Task: estimate the PBE+D3(BJ) result for BiGaSe2Te (R3m, rhombohedral).
Answer: density of states at the Fermi energy 0.086 states/eV per atom